{"formula": "amorphous InGaZnO4 with a low mass density of 5.53 g cm⁻³", "case": "metal with a share of the trapped electrons at an O vacancy (charge 0)", "xc": "r2SCAN", "remark": "such values missed their lab check; a learned potential made the glass; some sites may ionize in a larger cell; some sites include a lasting rearrangement of the glass", "size of the quadrupole coupling C_Q of ⁷¹Ga (mean over 23 sites where that is Ga) [MHz]": 16.5, "size of the quadrupole coupling C_Q of ⁷¹Ga (lowest of 23 sites where that is Ga) [MHz]": 3.6, "size of the quadrupole coupling C_Q of ⁷¹Ga (highest of 23 sites where that is Ga) [MHz]": 26.9, "scatter (1σ) of the size of the quadrupole coupling C_Q of ⁷¹Ga (over 23 sites where that is Ga) [MHz]": 5.9}